First-principles data

1. interstitial H atom close to the interface of amorphous HfO2 with single-layer WS2, depth of 5.6 Å in amorphous HfO2 from interface 2, 1 O neighbor(s) in charge state +1, 3 Hf neighbor(s) in charge state -1: HISS (remark: one site in one model; one charge is only metastable; its depth differs with its charge; the same calculation in HSE06 missed its lab check) transition level above valence band of monolayer WS2 (+1/-1) 2.82 eV